Calculated properties

DFT-LDA gives PbSnSSe (P2/m) (uniaxial ε_[100] = -1.5%, ε$_{⊥}$ = 0) an energy difference ΔE with respect to the unstrained lattice of 2.001 meV per atom and a uniaxial stress σ (positive in tension) of -1.689 GPa.
DFT (PBEsol) predicts that the Ti-Pt-Pd compound TiPt$_{6}$Pd (P4/mmm) ((001) plane strained biaxially by -2%) (remark: doubtful) has an energy difference ΔE with respect to the unstrained lattice of 13.06 meV per atom.
rigid-ion Morse (force field) predicts that ordered Mg$_{0.5}$Zn$_{0.5}$O (P4/nmm) (under uniaxial strain of +1.5% in the [100] direction) has an energy difference ΔE with respect to the unstrained lattice of 1.705 meV per atom and a uniaxial stress σ (positive in tension) of 3.876 GPa.
PET-MAD-S 1.6 (machine-learned potential) gives the magnesium titanium oxide MgTi$_{2}$O$_{4}$ (Fd-3m) (uniaxial ε_[001] = +2%, ε$_{⊥}$ = 0) an energy difference ΔE with respect to the unstrained lattice of 3.022 meV per atom and a uniaxial stress σ (positive in tension) of 4.505 GPa.
PET-MAD-S 1.6 (machine-learned potential) predicts that Si3Ge2Sn (I-4m2) (-2.4% uniaxial strain along [001]) has an energy difference ΔE with respect to the unstrained lattice of 3.276 meV per atom and a uniaxial stress σ (positive in tension) of -1.872 GPa.
PET-OMat-S (machine-learned potential) gives chalcopyrite CuInSe2 (I-42d) (+2.4% biaxial strain in the (110) plane) an energy difference ΔE with respect to the unstrained lattice of 8.667 meV per atom and a half-trace of the in-plane stress tensor (compression negative) of 2.225 GPa.
r2SCAN meta-GGA gives AlBN$_{2}$ (P-4m2) (shear strain of +2.25% between the [100] and [001] directions) an energy difference ΔE with respect to the unstrained lattice of 2.890 meV per atom and a shearing stress (τ) of 5.095 GPa.
PET-OMat-S+D3(BJ) (machine-learned potential) predicts that ZrTiS6 (Pm) (+5.4% shear strain between [010] and [001]) has an energy difference ΔE with respect to the unstrained lattice of 4.630 meV per atom and a shearing stress (τ) of 1.402 GPa.